Calculated properties

Crystal; Space group; Case; Theory; Remark; Result
wurtzite gallium nitride; -; (Mg_Ga + Li_Ga) complex, net spin 1 μB at charge 0 and 2 μB at charge -1, in a metastable form at charge 0; DD-r2SCAN; "may be a broken-symmetry spin state; the carrier changes its orbital on the way; from an extrapolated curve; such barriers missed their lab check, and real ones can be far lower"; "classical hole trapping barrier from configuration-coordinate potential energy curves, defect charge -1 before capture 0.00 eV; Marcus activation energy for hole capture by the defect in charge state -1 0.00 eV"
the reaction Ru(C2H5)Cp(CO)2* → Ru(CH3CH)Cp(CO)2* + H* on Ru(10-15) precovered with 11.8 H per nm²; -; 1.69 nm² cell; rev-vdW-DF2; -; "C-H bond length in the transition state (breaking bond) 1.48 Å; imaginary frequency of the transition state (magnitude, rigid slab) 663 cm-1; net Bader charge on the adsorbate in the activated complex -0.80 e; ZPE(TS) − ZPE(reactant state) -0.13 eV"
the reaction SiH3CH3* → CH3* + SiH3* on Si-terminated PtSi(011) (axes b < a < c) precovered with 17.7 Pt per nm²; -; 1.58 nm² cell; harmonic transition-state theory on rev-vdW-DF2; "this method missed its lab check on clean surfaces' barriers; a bond is so stretched that an adsorbate may be little more than its pieces; only an estimate, as no saddle converged"; log10 of the reverse rate coefficient in s⁻¹ per surface site at 300 °C, for unit coverages of the reacting species -4.6
five-coordinate site of ScF3(100); -; reaction Sc(acnac)* + F* + Hacnac(g) → Sc(acnac)2* + HF(g) (acnac = 4-iminopent-2-en-2-olate) at a top Sc atom (originally bonded to 5 F), 1.62 nm² cell; HSE06-D3(BJ)//r2SCAN+rVV10; "not checked against measurements; a state may be metastable; includes a rearrangement of the surface"; reaction energy of the ligand's uptake 0.84 eV
fluorinated (-111) surface of monoclinic HfO2 with 18.3 F atoms per nm²; -; "surface F atom (bonded to Hf; 0.5 Å below the adsorbate-free surface's top heavy atom) beside intact adsorbed PH3, coverage 0.76 per nm²"; r2SCAN+rVV10; "the surface is metastable, as it has a lower form; a bond of the surface opens"; F–Hf bond length 1.91 Å
CuAu-I ordered InGaAs2; P-4m2; C on As's site next to C on As's site, In and Ga in alternate (001) planes (the real alloy is mostly random), charge +2, C1 symmetry; RPBE at r2SCAN's lattice; -; carbon–carbon bond distance in the defect centre (cell of 64 sites, Brillouin zone sampled at one point) 1.267 Å
the gas-phase dissociative ionization e⁻ + AlMe2(hmds) → AlMe2 + hmds⁺ (rearranged) + 2 e⁻; -; hmds: bis(trimethylsilyl)amido; B2GP-PLYP-D3(BJ)//ωB97X-D3(BJ); not checked against measurements; thermochemical reaction threshold ΔE(0 K) 10.48 eV
the reaction Al(N(CH3)2)F2* → Al(N(CH3)2)F* + F* on Al/Ru-terminated RuAl(110); -; -; rev-vdW-DF2; -; "Al-F bond length in the transition state (breaking bond) 2.62 Å; imaginary frequency of the transition state (magnitude, rigid slab) 104 cm-1; net Bader charge on the adsorbate in the activated complex -0.21 e; ZPE(TS) − ZPE(reactant state) -0.03 eV"